First-principles data

SrMg2CrH8 (space group P-3m1)
functional: r2SCAN
net moment: 0.17 μB/atom